1. Pt2AuAl (P4/mmm): r2SCAN meta-GGA Pt 5d orbital occupancy per atom 9.1, occupied Pt 5d band centre relative to E_F -3.37 eV, Au 5d orbital occupancy per atom 9.6, occupied Au 5d band centre relative to E_F -5.10 eV, Al 3p orbital occupancy per atom 2.1, occupied Al 3p band centre relative to E_F -5.12 eV